First-principles data

PET-OMAD-S (machine-learned potential) predicts that BaCaAgAu2 (I-4m2) has a lowest q = 0 optical phonon frequency ν_opt (minus sign if imaginary) of 53.07 cm-1.

PBEsol predicts that Ru2 Zn1 Zr1 (No. 123) has a lowest q = 0 optical phonon frequency ν_opt (minus sign if imaginary) of 91.40 cm-1.